Simulation summary

1. COOH* fragmentation step giving CO* + OH* on a NiSi(111) slab with an Ni/Si mixed termination: r²SCAN+rVV10//rev-vdW-DF2 (remark: not checked against measurements) surface reaction energy ΔE, each adsorbate in its own cell -0.67 eV
2. polar o-Hf₀.₅Zr₀.₅O₂ with 3.12% of the cations replaced by Sr and 1.56% of the O sites left vacant as compensation, unstressed, a single quasi-random Zr₁₆Hf₁₅SrO₆₃ supercell, uniform P reversal in which polar and spacer layers trade places: r2SCAN (remark: the same calculation in r2SCAN+rVV10 missed its lab check; real films switch at far lower fields) Ec,int from the path's maximum slope, forward direction 10.9 MV/cm, intrinsic coercive field for backward switching, from the steepest slope of the energy path 10.1 MV/cm
3. gaseous Si(OMe)4, name: tetramethoxysilane: binary-encounter-Bethe (BEB) theory on Hartree-Fock orbitals with an ωB97M-V threshold (remark: not checked against measurements) k_ion (Maxwellian electrons, kBT = 2 eV) 2.2e-16 m³/s, k_ion (Maxwellian electrons, kBT = 3 eV) 2.2e-15 m³/s, k_ion (Maxwellian electrons, kBT = 5 eV) 1.7e-14 m³/s, k_ion (Maxwellian electrons, kBT = 10 eV) 1.1e-13 m³/s
4. unpassivated Si(100) p(2×2) surface with buckled dimers, reaction MoO2Cl2 → MoO2Cl* + Cl* (dissociative adsorption), 1.18 nm² slab cell: r²SCAN+rVV10 (remark: this method missed its lab check on barriers; no saddle was found; the barrier from the intact adsorbed state is unknown) Ea (relative to the path's starting point) 0.00 eV
5. monoclinic ZnGaInO₄ in P2/m, #10, Co atom occupying a Ga lattice site (CoGa), Ga and Zn ordered in rows, charge 0, spin 2, about Cs symmetry, nucleus: O with 1 Co at 1.87 Å, 1 Ga at 1.89 Å and 1 Zn at 2.01 Å, 1.87 Å from the atom with the most spin, mean of 2 alike: HSE06 PAW-sphere p spin population of the atom 0.156 electrons
6. clean copper (111) surface, reaction HfCp(NMe2)3 → C11H22HfN3* + H* (by C-H scission; HfCp(NMe2)3 = (cyclopentadienyl)tris(dimethylamido)hafnium) at a full inhibitor layer of diethyl sulfide (bound by Et2S → C4H9S* + ½ H2; 2.7 per nm²), less one molecule per cell,, lateral cell area: 1.48 nm²: optB88-vdW//r²SCAN+rVV10 (remark: not checked against measurements; an unconfirmed saddle) energy of the transition state with respect to the separated reactants -0.23 eV, activation barrier from the adsorbed state 0.95 eV, increase in TS energy caused by the inhibitor, relative to the uninhibited surface, each at its best site 0.31 eV
7. amorphous Si₃N₄, surface groups: 4.3 NH₂/nm² + 4.3 NH/nm², full inhibitor layer of chlorotrimethylsilane (bound by SiMe3Cl + H* → SiC3H9* + HCl), inhibitor coverage 2.6 nm⁻² (molecules), 1.16 nm² cell: r²SCAN+rVV10 (remark: this method missed its lab check on layers' densities and losses; one patch of a glass that a learned potential made; the full layer is unfavourable at 200 °C and 100 Pa; the slab has a lower form; this layer may not form) mean reaction energy per molecule 0.31 eV, energy change on re-adsorption of the most loosely bound inhibitor molecule 0.61 eV
8. freestanding (111)-oriented Hf₀.₅Zr₀.₅O₂ thin film 5 cation layers thick, cut from the ferroelectric orthorhombic Pca2_1 phase, polar axis along c, alternating Hf/Zr layers, 1 extra O per 45 Å² on each face, bound as peroxide: r²SCAN+rVV10 (remark: not checked against measurements; rough) triplet energy relative to the singlet 3.2 eV